First-principles data

ωB97X-D3(BJ) predicts that gaseous Mo(NH2) (name: amidomolybdenum) (remark: a structure keeps a stray imaginary mode) has a harmonic vibrational wavenumber (mode 2 of 6, in increasing order) of 584 1/cm, a harmonic vibrational wavenumber (mode 3 of 6, in increasing order) of 636 1/cm, a harmonic vibrational wavenumber (mode 4 of 6, in increasing order) of 1556 1/cm, a harmonic vibrational wavenumber (mode 5 of 6, in increasing order) of 3577 1/cm and a harmonic vibrational wavenumber (mode 6 of 6, in increasing order) of 3669 1/cm. rev-vdW-DF2 gives the band of the symmetric N-H stretch of NH2 bonded to Si (2 modes per cell) on amorphous Si2N2O slab bearing 1.7 NH2, 3.4 OH and 3.4 NH per square nanometer of surface (in-plane cell area of 1.2 nm²) (remark: such values missed their lab check in r2SCAN+rVV10; one small patch, and a learned potential made the glass) an intensity-weighted mean harmonic frequency of 3406 1/cm. rev-vdW-DF2 gives the band of the O-H stretch of weakly hydrogen-bonded OH bonded to Si (the higher in wavenumber of 2 such; 2 modes per cell) at the reacting site after the step O-H* + HfBr4 → O-HfBr3* + HBr on α-cristobalite SiO2(101) with 4.9 single silanols per nm² (1.6 nm² cell) (remark: such values missed their lab check in r2SCAN+rVV10; the product may have lower forms) an intensity-weighted mean harmonic frequency of 3632 1/cm. PBEsol predicts that the band of the Si-H stretch of SiH bonded to Cl and two Si (one mode per cell) at the reacting site before the step Cl* + H* → HCl(g) (with both atoms from the first of two neighbouring top atoms that aren't dimerised (SiH-Cl and GeH-H); each site atom also has an outer H) on otherwise H-covered Si(001)-2×1 (2.4 nm² cell) has a band position (harmonic approximation) of 2056 1/cm.